DFT results

Q: What does PBEsol give for LaNiRuSi2 (I-4m2) (remark: without LO-TO splitting)?
A: The top optical phonon is 394 cm-1.

Task: estimate the MACE-MPA-0+D3(BJ) (machine-learned potential) result for AlNbO4 (aluminum niobium oxide) (P2/c).
Answer: shear modulus (Hill average) 80.40 GPa, Young's modulus (Hill average) 211.4 GPa, Poisson's ratio (Hill average) 0.315, longitudinal speed of sound in a polycrystal 7.748 km/s, transverse speed of sound in a polycrystal 4.029 km/s and elastic Debye temperature 617.4 K